| crystal | space group | case | functional | remark | ballistic conductance [G₀] | area-normalized ballistic conductance [×10¹⁵ S/m²] | bulk-normalized ballistic conductance per area | conductivity relative to bulk at the same constant relaxation time |
|---|---|---|---|---|---|---|---|---|
| Ta | Im-3m | isolated [100] nanowire with a diameter of 1.52 nm, made, periodic cell of 33 atoms, current parallel to the wire, at 300 K | RPBE on rescaled r2SCAN geometries | not checked against measurements; a slightly lower magnetic state may exist | 27.3 | 1.15 | 0.659 | 0.426 |